{"compound": "clean β-Si3N4(0001) surface", "system": "O atom (bonded to O, and to N of the surface) of intact adsorbed O2, at a coverage of 0.67/nm²", "method": "r2SCAN+rVV10", "remark": "the surface is metastable, as it has a lower form; at best metastable, as a reacted form is lower", "O-O bond distance [Å]": 1.49, "length of the O-N bond to the substrate [Å]": 1.39, "height above the topmost non-hydrogen atom of the adsorbate-free surface [Å]": 0.8}
{"compound": "ZnGaInO4", "space_group": "P2/m", "system": "nearest-neighbor O(i)–Al(Ga) pair, Ga/Zn row ordering, q = 0, point group Cs", "method": "r2SCAN", "O–O bond length at the defect [Å]": 1.448, "average distance between the defect Al atom and 5 neighboring O atoms [Å]": 1.845, "net integrated spin magnetization [Bohr magnetons]": 0}
{"compound": "bare Ir(111) surface", "system": "O atom (in O2; bonded to O, and to Ir of the surface) of reacted O3 (split into O2 (on Ir) and O (on Ir)), at a coverage of 0.98/nm²", "method": "r2SCAN+rVV10", "remark": "other products may be lower", "O-O bond distance [Å]": 1.44, "length of the O-Ir bond to the substrate [Å]": 1.98, "height above the topmost non-hydrogen atom of the adsorbate-free surface [Å]": 1.9}
{"compound": "monoclinic ZrO2", "system": "nearest-neighbor O(i)–Si(Zr) pair, q = 0, 3-coordinate O site, point group C1", "method": "PBEsol at r2SCAN's lattice", "remark": "the structure may be metastable in r2SCAN", "O–O bond length at the defect [Å]": 1.446, "d_min(Si–O) at the defect [Å]": 1.676}